## AlBaCaO₆Ru [F4̄3m, no. 216]
HSE06 results
remark: not the ground state; doubtful: the cell and its end members may not have kept one structure
E_mix (ref. Ba₂RuAlO₆ and Ca₂RuAlO₆, both Fm3̄m): 22.27 meV atom⁻¹